formula & space group & case & functional & remark & result \\
\hline
GaAs & No. 216 & interstitial O at the As-core 90° Lomer dislocation, Burgers vector 1/2⟨110⟩, line along ⟨110⟩, glide plane (001), core structure: 5/7 ring, one defect per 16.0 Å of line & HSE06 on r2SCAN geometries & the same calculation in r2SCAN missed its lab check in Si; may be much too strong, as the cell's other dislocations add to the shear; includes the potential of a charged line, which depends on the cell; the crystal between the cell's cores is strongly sheared & E$_b$ to the dislocation, attraction positive, E$_F$ − E$_{VBM}$ = 47% of E$_g$, q = -2 at the core and 0 in the bulk 1.55 eV; defect–dislocation interaction energy at defect charge q = -2, with attraction counted as positive 2.78 eV \\
an extra Ni atom in amorphous Zr2Al2O7 & - & mean over cells' lowest sites & r²SCAN & not checked against measurements; a learned potential made the glass; charge or spin leaves the guest in some cells & donor level (1+/0) above E$_v$ 3.27 eV; acceptor level (0/1-) above E$_v$ 3.74 eV \\
HfO$_2$ & No. 29 & W at the Hf position, μ$_{tot}$(q = +2) = 0 μB, μ$_{tot}$(q = +1) = 1 μB & DD-r2SCAN & such barriers missed their lab check, and real ones can be far lower & Marcus barrier for conduction-band electron capture by the +2 charge state 1.62 eV; hole capture barrier E$_b$ (classical, CCD, initial charge state q = +1) 1.54 eV; Marcus-theory energy barrier to hole capture, initial charge +1 1.29 eV \\
amorphous-phase Al$_2$O$_3$ & - & one triplet O2 molecule, lowest-energy site in one cell, centered 2.31 Å from the nearest atom of the pristine glass, shortest contact O–Al 2.39 Å & r2SCAN on r2SCAN+rVV10 geometries & not checked against measurements; a learned potential made the glass; the search can miss sites where the gas takes an electron or reacts & ΔE$_{sol}$ (free gas → dissolved state, negative if exothermic) 0.75 eV \\
gas-phase dissociative ionization e⁻ + TaCl4(hfac) → TaCl3(hfac)⁺ + Cl + 2 e⁻ & - & hfac: hexafluoroacetylacetonato & r2SCAN-D4//ωB97X-D3(BJ) & not checked against measurements & thermochemical threshold E$_{th}$(0 K) 10.75 eV \\
bare Rh(111) & - & ordered monolayer of the thiol C11H25NS (R-SH → RS* + ½ H2, R = 11-aminoundecyl), 5.36 molecules per nm², 1 per cell & rev-vdW-DF2 & not checked against measurements & ΔE$_{rxn}$ per molecule (vs uncoated surface + gas, negative if favourable) -2.77 eV; ΔE$_{rxn}$ per unit area (vs uncoated surface + gas, negative if exothermic) -14.9 eV/nm²; work function of the surface without the monolayer 5.46 eV \\
Si-Cl cleavage reaction between the HF$_2$⁻ anion and halogen-etched silicon in aqueous media (cluster model: Si(SiH$_3$)$_3$-Cl) & - & 1 M etchant, no further explicit water, associative path & DLPNO-CCSD(T)/CBS//B3LYP-D4 plus ωB97M-V/SMD solvation & this method missed its lab check; rough, as its top isn't a saddle; with so few waters the barrier may be far off & effective activation Gibbs energy at 25 °C (maximum rise above the lowest preceding minimum, reactants included) 28.0 kJ mol⁻¹; common logarithm of the transition-state theory (TST) rate per bond per second in 1 molar etchant at 25 °C 7.9 \\
4H-SiC & No. 186 & complex of a missing Si atom and vanadium at the Si position, 4H polytype, charge -2, spin 1/2, on the hexagonal site of Si and the quasi-cubic site of Si, about C1 symmetry, nucleus: Si with 4 C at 1.82 to 1.91 Å, 1.82 Å from the atom with the most spin & DD-PBE0 on HSE06 geometries & the ground state is unsure; the isotropic part lacks core polarization & isotropic hyperfine constant a(²⁹Si) 24.4 MHz; axial spin-dipolar term b of the ²⁹Si A-tensor (A∥ = a$_{iso}$ + 2b) 0.61 MHz \\
amorphous InGaZnO_x (In/Ga/Zn molar ratio 2/1/1) & - & O atom (neighbours Ga at 1.86 Å (which has 4 O), Zn at 2.04 Å (5 O), In at 2.18 Å (6 O), In at 2.46 Å (6 O)), quenched structure 7, no defects, broadening of 1 eV, energy axis shifted so the ZnO peak matches experiment & r2SCAN with half a core hole & not checked against measurements; a learned potential made the glass & absorption cross-section at the only O K-edge peak 1.42 Mb \\
a-InGaO (In:Ga = 2:1) & - & O atom (of a hydroxyl; neighbours Ga at 1.96 Å (which has 5 O), Ga at 2.28 Å (5 O), In at 2.28 Å (6 O); H at 0.990 Å; 0.99 Å from the defect) at interstitial H (charge +1; as a hydroxyl; nearest metals Ga at 2.4 Å, In at 2.6 Å, Ga at 2.7 Å, In at 2.7 Å and Ga at 2.8 Å) & LAK ΔSCF on r2SCAN geometries & a learned potential made the glass; without the cell's charged background, about 0.2 eV higher per unit of positive charge & O 1s chemical shift in binding energy, referenced to the average of all O sites in the defect-free film 2.08 eV \\
amorphous Ga-Zn oxide (Ga:Zn = 2:1) & - & O atom (bonded to 1 Ga and 2 Zn; 2.46 Å from the defect) at an O vacancy holding two H (charge +2; as one H on metal and a hydroxyl; the missing O was bonded to 2 Ga and 1 Zn; nearest metals Ga at 1.8 Å, Ga at 1.9 Å, Zn at 3.2 Å, Ga at 3.4 Å and Ga at 3.5 Å) & r²SCAN & not checked against measurements; a learned potential made the glass; without the cell's charged background, about 0.2 eV higher per unit of positive charge; with the core hole its sign may differ & initial-state O 1s core-level shift (CLS) from the mean O binding energy in the defect-free film -0.03 eV; initial-state O 1s core-level binding energy shift relative to the same atom in the defect-free structure 0.46 eV \\
otherwise hydrogen-covered silicon (110) face & - & band of the bend of SiH bonded to three Si (6 modes per cell) beside the reacting site before the step SiHCl3(g) → SiCl3* + H* (at two bonded surface atoms (bare Si and bare Si)), lateral cell size 1.3 nm² & GGA-PBEsol & not checked against measurements & I$_{IR}$ per cell (E ⊥ surface) 2.6 km/mol \\
rhombohedral InGaZnO$_4$ (R3m) with Sb substituting for 11.1% of the Zn (1.4×10²¹ dopants per cm³) & - & crystal with separate Ga and Zn layers, neutral dopants in a periodic supercell, undoped r2SCAN lattice parameters, C$_s$ site symmetry, without SOC & HSE06 on r2SCAN geometries & not checked against measurements; another form is close in energy, and other methods may prefer it & electron Fermi energy (E$_F$ − E$_c$) from the unperturbed host band structure at the same carrier concentration 1.329 eV; N(E$_F$) of the undoped host with rigid bands filled to the same electron concentration 2e+21 per eV per cm³ \\
Hf(NH$_2$)F* + H* → Hf(NH$_2$)* + HF* on HfN(100) (Hf/N termination) & - & - & harmonic transition-state theory on r2SCAN+rVV10//rev-vdW-DF2 & the same calculation in rev-vdW-DF2 missed its lab check on barriers; freeing the products takes more than this barrier; the path's real top is probably higher; only an estimate, as no saddle converged; a reactant or product has no intact minimum & log10 k$_{fwd}$ (s⁻¹ per site, unit coverages) at 200 °C -21.2; log10 k$_{fwd}$ (s⁻¹ per site, unit coverages) at 300 °C -14.9; log10 k$_{fwd}$ (s⁻¹ per site, unit coverages) at 400 °C -10.6 \\
gaseous InBr3 & - & name: indium tribromide & G0W0@ωB97X-D3(BJ)//ωB97X-D3(BJ) & - & binding energy of occupied level 1, counted from the highest, with levels of like energy grouped 11.1 eV \\
a-InGaO (In:Ga = 3:1) & - & O atom (bonded to 3 In and 1 Ga; 2.90 Å from the defect) at an O vacancy holding one H (charge +1; as H on metal; the missing O was bonded to 2 In and 2 Ga; nearest metals Ga at 1.9 Å, In at 2.3 Å, Ga at 2.4 Å, In at 2.5 Å and Ga at 3.4 Å) & HSE06 on r2SCAN geometries & such values missed their lab check; a learned potential made the glass; the structure isn't a minimum in HSE06; includes a lasting rearrangement of the glass & ¹⁷O quadrupole coupling constant (C_Q) 3.22 MHz \\
out-diffusion of N toward the ferromagnetic Ni(111) surface & - & absorbed N (up to 2.15 Å deep) to adsorbed, each in its lowest-energy site, 2.1 atoms/nm² & r2SCAN+rVV10 + harmonic transition-state theory on rescaled rev-vdW-DF2 geometries and vibrations & the same calculation in rev-vdW-DF2 missed its lab check & base-10 logarithm of the rate constant in s⁻¹ at 200 °C 8.0; base-10 logarithm of the rate constant in s⁻¹ at 300 °C 8.9; base-10 logarithm of the rate constant in s⁻¹ at 400 °C 9.5 \\
amorphous Ga2O3 & - & O atom (bonded to 3 Ga at 1.84 to 2.07 Å), defect-free, quenched sample 7 & r2SCAN with semicore states & such values missed their lab check; a learned potential made the glass & ¹⁷O quadrupole coupling constant (C_Q) 5.53 MHz \\
gaseous WOCl & - & name: chlorooxotungsten & G0W0@ωB97X-D3(BJ)//ωB97X-D3(BJ) & not checked against measurements & binding energy of occupied level 13, counted from the highest, with levels of like energy grouped 28.6 eV \\
reaction Al(CH3)2Cl* → Al(CH3)2* + Cl* on Al-terminated θ-CuAl2(001) precovered with 2.2 dmap per nm² & - & 1.83 nm² cell, dmap: 1-dimethylamino-2-propoxide & harmonic transition-state theory on RPBE//rev-vdW-DF2 & the surface itself rearranges; getting through the layer probably has a higher barrier; may be too fast, as any rise to the separated fragments isn't counted & log₁₀ of the forward rate constant k$_f$ (s⁻¹) at 200 °C 1.4; log₁₀ of the forward rate constant k$_f$ (s⁻¹) at 300 °C 3.3; log₁₀ of the forward rate constant k$_f$ (s⁻¹) at 400 °C 4.6; log10 of the probability of reaction per impinging gas molecule at 300 °C, provided the layer does not block it -12.0 \\
a-GaZnO (Ga:Zn = 1:2) & - & O atom (bonded to 1 Ga and 2 Zn; 2.33 Å from the defect) at interstitial H (charge +1; as a hydroxyl; nearest metals Zn at 2.5 Å, Zn at 2.5 Å, Zn at 2.5 Å, Zn at 2.8 Å and Zn at 2.8 Å) & r²SCAN & such values missed their lab check; a learned potential made the glass & ¹⁷O quadrupole coupling constant (C_Q) 4.40 MHz; EFG asymmetry parameter η 0.58 \\
amorphous InGaZnO_x (In/Ga/Zn molar ratio 10/1/1) & - & O atom (bonded to 3 In; 2.93 Å from the defect) at an O vacancy holding one H (charge -1; as H on metal; the missing O was bonded to 2 In and 1 Ga; nearest metals In at 1.6 Å, In at 2.1 Å, Ga at 2.4 Å, Zn at 3.6 Å and In at 3.9 Å) & LAK on r2SCAN geometries & such values missed their lab check; a learned potential made the glass; it may ionize in a larger cell; metals trap two of the electrons, and in HSE06 such forms are almost never as stable as charge +1 & ¹⁷O quadrupole coupling constant (C_Q) 5.20 MHz \\
gaseous BCl3 & - & name: boron trichloride & G0W0@ωB97X-D3(BJ)//ωB97X-D3(BJ) & - & binding energy of occupied level 1, counted from the highest, with levels of like energy grouped 11.8 eV; binding energy of occupied level 2, counted from the highest, with levels of like energy grouped 12.7 eV; binding energy of occupied level 3, counted from the highest, with levels of like energy grouped 14.4 eV; binding energy of occupied level 4, counted from the highest, with levels of like energy grouped 15.7 eV; binding energy of occupied level 5, counted from the highest, with levels of like energy grouped 17.9 eV \\
bixbyite In$_2$O$_3$ & - & complex of N at the O position and Mg at the In position, charge +1, spin 1/2, on the In site with 6 O at a mean 2.19 Å, about C1 symmetry, nucleus: O with 4 In at 2.14 to 2.24 Å, 2.72 Å from the atom with the most spin & HSE06 & - & ¹⁷O isotropic hyperfine coupling constant -15.6 MHz; anisotropic ¹⁷O hyperfine coupling constant b (A∥ = a + 2b) -6.24 MHz; ¹⁷O quadrupole coupling constant 1.72 MHz; EFG asymmetry parameter η 0.22; spin-up minus spin-down electron count in the atom's Voronoi cell 0.035 electrons; local s-channel spin population (PAW-sphere projection) 0.002 electrons \\